Computed values

Calculations on the first intermediate in the aqueous cleavage of the In-As bond of In(OH)2(H2O)-AsH2 (a cluster model of InAs) by HF2⁻ (3 further explicit waters, etchant at 1 mol/L, a path on which the metal first binds the new group; at this point: with the bond whole and a new group other than water on the metal) with ωB97M-V/SMD//B3LYP-D4 yield a In-As Wiberg bond order (bond to the leaving group) of 0.98, an intrinsic atomic orbital charge on the central In of 1.33 e, an intrinsic atomic orbital charge on the leaving As of -0.13 e and a In-F Wiberg bond order (new bond) of 0.40.
Calculations on SiH4* dissociation to SiH3* and H* on the Co/Si-terminated CoSi(100) surface at a preadsorbed Cl coverage of 8.5 nm⁻² (A = 1.17 nm²) with optB88-vdW//rev-vdW-DF2 (remark: the same calculation in rev-vdW-DF2 missed its lab check on clean surfaces' barriers; the surface itself rearranges) yield an activation barrier from the adsorbed reactant of 1.07 eV, a reverse activation barrier from the separately adsorbed products of 0.52 eV and an energy of the transition state relative to the gas-phase reactant of 0.80 eV.
Calculations on a freestanding Hf0.5Zr0.5O2 membrane with (011) faces and 8 cation layers, derived from the polar oIII polymorph (Pca2_1) (polar axis c, Hf and Zr in alternate planes, at +3% biaxial strain, bare, faces named by its polarization as cut) with r²SCAN+rVV10 (remark: not checked against measurements; the film left that phase as it relaxed, and what it became depends on the search) yield a spacing between cation layers 1 and 2 (counted from the polarization's positive face) of 1.033 Å, a spacing between cation layers 2 and 3 (counted from the polarization's positive face) of 2.529 Å, a spacing between cation layers 3 and 4 (counted from the polarization's positive face) of 1.165 Å, a spacing between cation layers 4 and 5 (counted from the polarization's positive face) of 2.447 Å, a spacing between cation layers 5 and 6 (counted from the polarization's positive face) of 1.165 Å and a spacing between cation layers 6 and 7 (counted from the polarization's positive face) of 2.531 Å.
With HSE06 hybrid DFT, we obtain for interstitial O in amorphous Ga-Zn oxide (Ga:Zn = 1:2) (at a site where it rests at charge 0 as a peroxide ion, with O bonded to Zn at 1.92 Å, Zn at 2.08 Å, and O bonded to Ga at 1.88 Å, Zn at 2.03 Å, Fermi level at the conduction band minimum, against ½O2) (remark: a learned potential made the glass; not checked against measurements, and a related check on crystals missed; one site in one model; includes a lasting rearrangement of the glass) a formation energy (charge -2) of -1.79 eV.
With PBEsol ΔSCF on r²SCAN+rVV10 geometries, we obtain for an O atom (in C9H10O2Ru; bonded to C) of reacted RuCpEt(CO)2 (inserted into a surface Si-N bond) on a-Si3N4 with 4.3 NH2 sites and 4.3 NH sites per nm² of surface (surface coverage 0.86 nm⁻²) (remark: not checked against measurements; one small patch, and a learned potential made the glass; the surface is metastable, as it has a lower form; other products may be lower) a core-level O 1s binding-energy shift (relative to O bonded to C in gaseous RuCpEt(CO)2) of -2.51 eV.
With r2SCAN meta-GGA, we obtain for a V_O filled by one H in amorphous In-Ga-O, In:Ga = 1:5 (H sitting 1.58 Å from the Ga it is bonded to, first O neighbour of H at 2.60 Å, defect in the 0 charge state) (remark: a learned potential made the glass) a Bader charge of H of -0.41 e.
With r²SCAN + SOC + Boltzmann transport with a constant mean free path, we obtain for RuTaSi (#46) (DFT-r2SCAN optimised structure, c_0 < a_0 < b_0) (remark: the same calculation in r2SCAN missed its lab check; so anisotropic that a polycrystal's value can lie far from the mean) an ordinary weak-field Hall coefficient at 295 K (negative if electron-like) (field along a) of -7.65 ×10⁻¹⁰ m³/C, an ordinary weak-field Hall coefficient at 295 K (negative if electron-like) (field along b) of -5.20 ×10⁻¹⁰ m³/C, an ordinary weak-field Hall coefficient at 295 K (negative if electron-like) (field along c) of -3.26 ×10⁻¹⁰ m³/C and an ordinary weak-field Hall coefficient at 295 K (negative if electron-like) (averaged over directions) of -5.37 ×10⁻¹⁰ m³/C.
With r²SCAN+rVV10//rev-vdW-DF2, we obtain for HCl on Si-terminated NbSi2(10-12) (remark: the same calculation in rev-vdW-DF2 missed its lab check) an adsorption energy (negative if bound) of -0.23 eV.